Crystal & Symmetry & System & Method & Remark & Result \\
\hline
Si3N & Cmmm & at 4.5 GPa & r²SCAN & - & theoretical band gap 0.00 eV \\
rhombohedral Pd6Se & R-3m & uniaxially strained by +2% along [1-100], zero transverse strain & r²SCAN & doubtful: the average over energy may be far from the value at the Fermi level itself, and can even change the other way & electronic density of states near the Fermi level (within about 0.2 eV) 0.805 states/eV per atom \\
tetragonal Al2Au2CoMnTi2 & P-4m2 & - & PET-OMat-S (machine-learned potential) & - & frequency of the lowest Γ-point optical mode (negative values denote imaginary frequencies) 69.59 cm⁻¹ \\
monoclinic Ag2Au3CuIn4Sn2 & C2 & - & r²SCAN & - & atomic volume 22.4 Å^3/atom \\
Y2Zr2Se3S3 & Pm & - & r²SCAN+SOC & - & atomic volume 25.7 Å^3/atom \\
CoPtNi6Si8 & Pm & - & PET-OMat-S (machine-learned potential) & - & Hill shear modulus 64.82 GPa; polycrystalline Young's modulus (Hill) 172.6 GPa; Poisson's ratio from the Hill-averaged bulk and shear moduli 0.331; longitudinal wave velocity of the polycrystalline aggregate 6.101 km s⁻¹; polycrystalline transverse sound velocity 3.065 km s⁻¹; θ_D from the mean sound velocity 441.0 K \\
tetragonal BaFNaSe & P4/nmm & - & PBEsol & - & frequency of the lowest Γ-point optical mode (negative values denote imaginary frequencies) 63.62 cm⁻¹; average electronic part of the relative permittivity 4.163; zero-frequency electronic refractive index (directional average) 2.041; Δn (n_e − n_o) -0.107 \\
tetragonal C5H12S4 & I-4 & - & v2-sregTM & - & theoretical band gap 4.36 eV \\
tetragonal BaO6V4 & P4/mmm & - & r²SCAN & - & cell length a 3.916 Å; c 7.849 Å; density 6.031 g/cc; avg. NN distance r_NN 2.015 Å \\
cubic LiRhTlV & F-43m & at the lattice parameters of LiTaRhTl & vdW-DF-C09 & - & incompressibility 104 GPa \\
trigonal Mg2Se3TeZn2 & P3m1 & - & PBEsol & - & formation energy -0.80 eV/atom \\
cubic BaNbO6PbTa & F-43m & - & MACE-MPA-0 (machine-learned potential) & without LO-TO splitting & ω_max(Γ) 617 cm⁻¹ \\